Simulation summary

1. Mn2Cr3GaS8 (space group R-3m, #166), Fe replacing Mn, 1 in 4: r2SCAN+rVV10 net μ_spin per cell 1 μB, maximum local spin moment 4.234 μB
2. LiZnCl3 (space group C2/m), neutral Zn vacancy, 30-atom cell: r2SCAN+D3(BJ) net μ_spin per cell 2 μB, maximum local spin moment 0.861 μB
3. Rb2Mg3GeP4 (space group C222, #21), C replacing P, 1 in 16: vdW-DF2 net μ_spin per cell 1 μB, maximum local spin moment 0.690 μB
4. TiGeO4 (space group Pmc2_1, #26), Cl replacing O (next to 2 Ge and 1 Ti), 1 in 16: GGA-PBEsol (remark: doubtful: the moment doesn't fit the electron count, so bands are partly filled on this k-mesh) net μ_spin per cell 0.860 μB, maximum local spin moment 0.178 μB
5. In6P4AsSb (space group C2, #5), neutral missing P atom (site 4 of 4), 36-atom cell: HSE12s (remark: doubtful) net μ_spin per cell 1 μB
6. BaLaNiRuO6 (space group I-4), Ga substituting for Ru, 1 in 4: BEEF-vdW net μ_spin per cell 14.96 μB, maximum local spin moment 1.932 μB
7. Lu4PtCd (space group F-43m), neutral Cd interstitial, 24-atom cell: LDA (VWN) net μ_spin per cell 0.000 μB, maximum local spin moment 0.000 μB
8. In5Ga3N8 (space group Pm), neutral In vacancy (site 2 of 5), 32-atom cell: r²SCAN net μ_spin per cell 3 μB, maximum local spin moment 0.686 μB
9. InGa4Al3N8 (space group Cm, #8), neutral missing Al atom (site 2 of 3), 32-atom cell: r²SCAN net μ_spin per cell 3 μB, maximum local spin moment 0.644 μB
10. wolframite indium niobate, Ga replacing Nb, 1 in 4: SCAN+rVV10 net μ_spin per cell 2 μB, maximum local spin moment 0.694 μB
11. SrRuOsO6 (space group P312, #149), N replacing O, 16.7% N: r²SCAN net μ_spin per cell 1 μB
12. RbAgHgSe2 (space group C2/m, #12), Ni replacing Ag, 1 in 6: GGA-PBEsol net μ_spin per cell 1.091 μB, maximum local spin moment 0.702 μB
13. GaSe, As substituting for Se in a sheet, 1 in 18: GGA-PBEsol net μ_spin per cell 1 μB, maximum local spin moment 0.160 μB
14. Cs3RbS2 (space group P-4m2, #115), neutral missing Cs atom (site 3 of 3), 24-atom cell: v2-sregTM net μ_spin per cell 1.007 μB, maximum local spin moment 0.082 μB
15. Ga2S2Te (space group I41md), Ta substituting for Ga, 1 in 16: GGA-PBEsol net μ_spin per cell 2 μB, maximum local spin moment 0.821 μB
16. Zr3CrSe6 (space group R-3, #148), Hf replacing Zr (site 2 of 2), 1 in 9: HSE net μ_spin per cell 13.28 μB, maximum local spin moment 3.921 μB